| Compound | System | Theory | Remark | Result |
|---|---|---|---|---|
| non-crystalline Ga-Zn oxide of metal composition Ga:Zn = 5:1 | O atom (neighbours Ga at 1.82 Å (which has 4 O), Ga at 1.91 Å (4 O), Ga at 2.06 Å (6 O); 2.67 Å from the defect) at an O vacancy (charge 0; the missing O was bonded to 3 Ga; nearest metals Ga at 1.6 Å, Ga at 1.6 Å, Ga at 2.3 Å, Ga at 3.3 Å and Ga at 3.7 Å) | r2SCAN with half a core hole | such values missed their lab check; a learned potential made the glass | shift of the onset of the O K-edge absorption (relative to the same atom without the defect) -0.25 eV; shift of the centroid of the O K-edge absorption (relative to the same atom without the defect) -0.10 eV |
| HCl/Al-terminated RuAl(100) with an Cl precoverage of 5.6 nm⁻² | surface cell area 1.07 nm² | optB88-vdW//rev-vdW-DF2 | the same calculation in rev-vdW-DF2 missed its lab check on clean surfaces; an adsorbed state may be short-lived; the search may have missed a lower arrangement of the layer | adsorption energy (negative if bound) -0.79 eV |